We ran r²SCAN on orthorhombic Cu3SrBa2O7(101) surface in Pmmm, no. 47 and found that its work function φ is 4.13 eV.
We ran PBEsol on the (100) surface of Ti3Nb2Fe3Ru2Sb5 in Imm2 and found that its work function φ is 4.19 eV.
We ran r²SCAN on the (10-16) surface of Ti2MnSb3 in P63/mmc and found that its work function φ is 4.33 eV.
We ran r²SCAN on tetragonal CoCrYSi2(102) surface in P4/nmm, no. 129 and found that its work function φ is 4.32 eV.
We ran r²SCAN on orthorhombic IrMn2(131) surface in Cmcm, no. 63 and found that its work function φ is 4.73 eV.
When tetragonal RuO2(100) surface in P42/mnm, no. 136 is calculated with r²SCAN, the work function φ is 5.95 eV. When RuO2 (tetragonal, P42/mnm) is measured, the work function is 5.2 eV.
When tetragonal GaIr2RuMn4(112) surface in I-4m2, no. 119 is calculated with r²SCAN, the work function φ is 4.35 eV.
When rhombohedral Fe6LiGe4(02-21) surface in R-3m, no. 166 is calculated with r²SCAN, the work function φ is 4.50 eV.
We ran r²SCAN on the (21-30) surface of HfNbMn3Fe in P63mc and found that its work function φ is 3.90 eV.
When rhombohedral NiTi2B3(0001) surface in R-3m, no. 166 (non-spin-polarized) is calculated with r²SCAN, the work function φ is 4.06 eV.
When the (10-1) surface of MnTiN2 in P2/c is calculated with r²SCAN, the work function φ is 3.40 eV.
We ran r²SCAN on monoclinic ordered CoAs0.5P0.5(101) surface in P21/m, no. 11 and found that its work function φ is 5.24 eV.
We ran r²SCAN on tetragonal TiLaN2(102) surface in P4/nmm, no. 129 and found that its work function φ is 3.52 eV.
We ran r²SCAN on hexagonal HfN(10-12) surface in P63/mmc, no. 194 and found that its work function φ is 3.86 eV. As measured, HfN (Fm-3m) has a work function of 3.7 eV.
When orthorhombic PdNi2Co2As(010) surface in Cmcm, no. 63 is calculated with PBEsol, the work function φ is 4.44 eV.
We ran r²SCAN on monoclinic NbTiAs2(011) surface in P21/m, no. 11 and found that its work function φ is 4.62 eV.
When cubic AuIrTa6(221) surface in Pm-3, no. 200 is calculated with r²SCAN, the work function φ is 3.99 eV.
We ran r²SCAN on the (102) surface of ZrFeCo4Al2 in I41/amd and found that its work function φ is 4.31 eV.
We ran PBEsol on tetragonal CoNiCa2N2(101) surface in P42/mnm, no. 136 and found that its work function φ is 2.97 eV.
We ran r²SCAN on the (101) surface of Co3Si in I4/mcm and found that its work function φ is 4.84 eV.
We ran r2SCAN+rVV10 on high-pressure monoclinic NbS3(100) surface and found that its work function φ is 5.08 eV.
We ran r²SCAN on monoclinic AlFe7(241) surface in C2/m, no. 12 and found that its work function φ is 3.78 eV.
When FeB-type TiSi(210) surface is calculated with r²SCAN, the work function φ is 4.43 eV.
When tetragonal Mn2Cr3(001) surface in I4/mmm, no. 139 is calculated with r2SCAN+rVV10, the work function φ is 4.00 eV.
When orthorhombic RuLa2N3(001) surface in Immm, no. 71 is calculated with r²SCAN, the work function φ is 2.48 eV.
We ran r²SCAN on tetragonal GaPd6Hf(100) surface in P4/mmm, no. 123 and found that its work function φ is 4.54 eV.
When tetragonal Co4Fe4C(101) surface in I4/mmm, no. 139 is calculated with r²SCAN, the work function φ is 4.64 eV.
When hexagonal VGaSc2N2(10-12) surface in P63/mmc, no. 194 is calculated with r²SCAN, the work function φ is 3.42 eV.
We ran r²SCAN on orthorhombic Ru3VSi2(100) surface in Cmcm, no. 63 and found that its work function φ is 4.73 eV.
We ran r²SCAN on the (014) surface of MoCo in P21/m and found that its work function φ is 4.64 eV.
We ran r²SCAN on the (10-11) surface of Nb2W6Mn in P-3m1 and found that its work function φ is 3.81 eV.
When cubic WTi(331) surface in Fd-3m, no. 227 is calculated with r2SCAN+rVV10, the work function φ is 4.05 eV.